DFT results

We ran HSE06 on Si on Hf's site next to Sr on Hf's site in monoclinic HfO2 (space group P21/c) (charge -1, spin 1/2, about C1 symmetry, nucleus: O with 3 Hf at 2.05 to 2.12 Å, 2.68 Å from the atom with the most spin) (remark: this charge is never the stable one) and found that its principal component of A(¹⁷O) with the smallest absolute value is -1.58 MHz, its principal component of A(¹⁷O) with the second-largest magnitude is -1.70 MHz, its ¹⁷O A-tensor eigenvalue of largest magnitude is -11.1 MHz and its core spin-polarisation contribution to A$_{iso}$(¹⁷O) is 2.43 MHz. When an O atom (bonded to 2 Ga and 1 Zn at 1.84 to 1.90 Å) in amorphous phase of In-Ga-Zn-O with 2:3:1 cation stoichiometry (quenched sample no. 5, free of defects) is calculated with r2SCAN (remark: such values missed their lab check; a learned potential made the glass), the nuclear quadrupole coupling constant C_Q of ¹⁷O is 5.51 MHz and the quadrupolar asymmetry parameter η$_Q$ is 0.77.